BaAuIn3 (space group I4mm, #107) was studied in r2SCAN, where its lattice constant a equals 4.800 Å and its lattice constant c equals 12.10 Å.
Ba2PtCuSb2 (space group P-6m2, #187) was studied in LDA (remark: doubtful), where its density of states within about 0.4 eV of the Fermi level equals 0.400 states/eV per atom.
Within BLYP, MgMoSe4 (space group P2/c, #13) is found to have a density of states within about 0.4 eV of the Fermi level of 0.432 states/eV per atom.
A freestanding sheet of NbMo2Se4Te2 (space group Cm, #8) (layer number N = 1) was studied in HSE06+D3(BJ), where its theoretical band gap equals 0.00 eV.
A neutral Ga vacancy in BaZn3Ga (space group I4mm) (25-atom cell) was studied in HSE06, where its density of states within about 0.4 eV of the Fermi level equals 0.410 states/eV per atom.
A neutral missing palladium atom (site 5 of 5) in WPd12In3 (space group P4/mmm, #123) (vs. pure elements, 32 atoms/cell) was studied in r2SCAN+rVV10, where its formation energy equals 1.31 eV.
A freestanding sheet of LaBrI2 (space group Cmcm, #63) (2-layer) was studied in LDA, where its electron affinity equals 4.08 eV.
A (100) slab of YSc2Sb3 (space group I4/mmm, #139) (slab thickness = 4.2 Å) was studied in LDA, where its ionization energy equals 4.52 eV.
Within r2SCAN, a neutral missing indium atom (site 4 of 5) in In5GaP3As3 (space group Pm, #6) (24-atom simulation cell) is found to have a mean outward shift of the defect site's first shell of neighbours of -0.153 Å and a largest shift of a host atom of 0.279 Å.
Neutral hydrogen at an interstitial site in Y2Fe3Al (space group P63/mmc, #194) (36-atom simulation cell) was studied in PBEsol, where its density of states within about 0.4 eV of the Fermi level equals 0.929 states/eV per atom, its spin polarisation near the Fermi level equals -27.88 % and its net spin moment of the cell equals 22.96 μB.
YScTe (space group P4/nmm) was studied in LDA, where its density of states within about 0.4 eV of the Fermi level equals 0.861 states/eV per atom.
A (101) slab of Ti2VGe2 (space group P4/mbm, #127) (slab thickness = 7.7 Å) was studied in HSE06 (remark: doubtful: it includes the strain energy of another functional's geometry), where its surface energy equals 2.26 J/m².